{"compound": "bare (111) face of copper", "system": "H2O adsorbed on a full inhibitor layer of isopropanol (bound by iPrOH → C3H7O* + ½ H2; 3.4 per nm²), 1.48 nm² of surface per supercell", "method": "RPBE//r2SCAN+rVV10", "remark": "r2SCAN+rVV10 missed its lab check on layers' densities and losses", "molecular ΔE_ads (negative for binding) [eV]": 0.16}
{"compound": "a-HfO2 (6.7 OH/nm²) after dissociative adsorption of WCl5 into WCl4* and Cl*", "system": "H2 adsorbed, 1.19 nm² of surface per supercell", "method": "ωB97M-V//r2SCAN+rVV10", "remark": "not checked against measurements; one patch of a glass that a learned potential made", "molecular ΔE_ads (negative for binding) [eV]": -0.07}
{"compound": "pristine TiN(100)", "system": "H2 adsorbed on a full inhibitor layer of pivalic acid (bound by tBuCOOH → C5H9O2* + ½ H2; 3.9 per nm²), 1.78 nm² of surface per supercell", "method": "RPBE//r2SCAN+rVV10", "remark": "r2SCAN+rVV10 missed its lab check on layers' densities and losses; the reference surface relaxed to a lower form", "molecular ΔE_ads (negative for binding) [eV]": 0.21}
{"compound": "bare (0001) face of ruthenium", "system": "tetraisopropoxohafnium adsorbed on a full inhibitor layer of (dimethylamino)trimethylsilane (bound by SiMe3(NMe2) → SiC5H14N* + ½ H2; 1.9 per nm²), 1.57 nm² of surface per supercell", "method": "rev-vdW-DF2//r2SCAN+rVV10", "remark": "not checked against measurements", "molecular ΔE_ads (negative for binding) [eV]": -0.75}
{"compound": "bare (110) face of tungsten", "system": "tris(tert-butoxy)(hydroxy)silane adsorbed on a full inhibitor layer of (dimethylamino)trimethylsilane (bound by SiMe3(NMe2) → SiC5H14N* + ½ H2; 2.0 per nm²), 1.48 nm² of surface per supercell", "method": "r2SCAN+rVV10", "remark": "not checked against measurements", "molecular ΔE_ads (negative for binding) [eV]": -0.85}